According to GGA-PBEsol, trigonal Se1 Te1 Zn2 [P3m1] (under biaxial strain of +1% in the (0001) plane) (remark: without LO-TO splitting) has an ω_max(Γ) of 212 cm^-1.